Computed values

NiSi (nickel monosilicide) (Pnma, orthorhombic), (100)-oriented surface, MnP-type structure, axes b < a < c, 15.3 Å slab, cut between atomic planes 0.87 Å apart, with Ni outermost on one side and Si on the other, reconstructed in a cell of 5.56 × 6.69 Å, on the side cut with Ni outermost, for the Si atom 0.95 Å below the outermost atom
functional: r²SCAN
remark: r2SCAN probably overstates the clean faces' magnetism
Bader charge: 0.42 e
minimum Si-Ni distance: 2.265 Å

WC (tungsten carbide) (P-6m2, hexagonal), (0001)-oriented surface, WC-type structure, 17.0 Å slab, with a stepped cut in a cell of 5.82 × 5.82 Å at 60°, on one of the slab's two faces, for the W atom 1.33 Å below the outermost atom
functional: r²SCAN
Bader charge: 1.08 e
minimum W-C distance: 2.125 Å

FeAl (iron monoaluminide) (Pm-3m, cubic), (100)-oriented surface, 17.0 Å slab, cut between atomic planes 1.42 Å apart, with Fe outermost on one side and Al on the other, reconstructed in a cell of 2.84 × 5.68 Å, on the side cut with Fe outermost, for the Al atom 1.64 Å below the outermost atom
functional: r²SCAN
remark: a lower, probably false magnetic state was set aside
Bader charge: 1.80 e
minimum Al-Fe distance: 2.402 Å

PbTe (lead telluride) (Fm-3m, cubic), (110)-oriented surface, 16.2 Å slab, with a stepped cut in a cell of 6.54 × 9.24 Å, for the Te atom 2.23 Å below the outermost atom
functional: r²SCAN
Bader charge: -0.74 e
minimum Te-Pb distance: 3.036 Å

C (Fd-3m), (110) surface, 18.9 Å slab, with a stepped cut in a cell of 2.52 × 7.12 Å, for the C atom 2.28 Å below the outermost atom
functional: r²SCAN
Bader charge: 0.03 e
minimum C-C distance: 1.52 Å
on-site magnetic moment m: 0.00 μB

AlN (aluminum nitride) (P6$_{3}$mc, hexagonal), (01-12)-oriented surface, wurtzite structure, 18.3 Å slab, with a stepped cut in a cell of 6.21 × 7.96 Å at 67°, on one of the slab's two faces, for the outermost Al atom
functional: r²SCAN
remark: may depend on the slab's thickness
Bader charge: 2.30 e
minimum Al-N distance: 1.751 Å

CdTe (cadmium telluride) (F-43m, cubic), (111)-oriented surface, 18.9 Å slab, with a stepped cut in a cell of 9.27 × 9.27 Å at 60°, on one of the slab's two faces, for the outermost Cd atom
functional: r²SCAN
remark: may depend on the slab's thickness
Bader charge (lower of 2 distinct values): 0.55 e
net Bader charge, the higher of its 2 different values: 0.63 e
nearest-neighbor Cd–Te distance (smaller of 2 distinct values): 2.741 Å
distance from cadmium to the closest tellurium atom (greater of 2 distinct values): 2.796 Å

CaF$_{2}$ (calcium fluoride) (Fm-3m, cubic), (110)-oriented surface, fluorite-type structure, 15.4 Å slab, with a stepped cut in a cell of 3.84 × 10.87 Å, for the Ca atom 1.93 Å below the outermost atom
functional: r²SCAN
Bader charge: 1.69 e
minimum Ca-F distance: 2.294 Å

HfSi$_{2}$ (hafnium disilicide) (Cmcm, orthorhombic), (010)-oriented surface, C49 structure, axes c < a < b, 21.9 Å slab, with a stepped cut in a cell of 3.64 × 7.31 Å, on one of the slab's two faces, for the Si atom 0.66 Å below the outermost atom
functional: r²SCAN
Bader charge: -0.47 e
minimum Si-Si distance: 2.29 Å

TaN (tantalum nitride) (P-6m2, hexagonal), (0001)-oriented surface, WC-type structure, 17.3 Å slab, with a stepped cut in a cell of 2.94 × 5.09 Å, for the Ta atom 1.13 Å below the outermost atom
functional: r²SCAN
remark: r2SCAN probably overstates the clean faces' magnetism
Bader charge: 1.37 e
minimum Ta-N distance: 1.94 Å

Si (silicon) (Fd-3m, cubic), (111)-oriented surface, 28.3 Å slab, cut between atomic planes 2.36 Å apart, reconstructed in a cell of 3.85 × 6.66 Å, for the Si atom 1.30 Å below the outermost atom
functional: r²SCAN
Bader charge: 0.08 e
minimum Si-Si distance: 2.368 Å

NiAl (nickel monoaluminide) (Pm-3m, cubic), (211)-oriented surface, 16.3 Å slab, with a stepped cut in a cell of 4.95 × 8.09 Å, for the outermost Al atom
functional: r²SCAN
Bader charge: 1.32 e
minimum Al-Ni distance: 2.443 Å

ZnS (zinc sulfide) (F-43m, cubic), (111)-oriented surface, 18.7 Å slab, with a stepped cut in a cell of 7.63 × 7.63 Å at 60°, on one of the slab's two faces, for the S atom 0.81 Å below the outermost atom
functional: r²SCAN
remark: may depend on the slab's thickness
Bader charge: -0.97 e
minimum S-Zn distance: 2.275 Å

LiF (lithium fluoride) (Fm-3m, cubic), (110)-oriented surface, 15.5 Å slab, with a stepped cut in a cell of 3.99 × 5.64 Å, for the Li atom 1.39 Å below the outermost atom
functional: r²SCAN
Bader charge: 0.91 e
minimum Li-F distance: 1.917 Å

TiC (titanium carbide) (Fm-3m, cubic), (111)-oriented surface, 17.5 Å slab, with a stepped cut in a cell of 6.12 × 6.12 Å at 60°, for the Ti atom 1.33 Å below the outermost atom
functional: r²SCAN
remark: r2SCAN probably overstates the clean faces' magnetism
Bader charge: 1.53 e
minimum Ti-C distance: 2.024 Å
on-site magnetic moment m: 0.16 μB

MgO (Fm-3m), (211) surface, 15.4 Å slab, with a stepped cut in a cell of 5.93 × 7.27 Å, for the O atom 1.41 Å below the outermost atom
functional: r²SCAN
Bader charge: -1.64 e
minimum O-Mg distance: 1.9 Å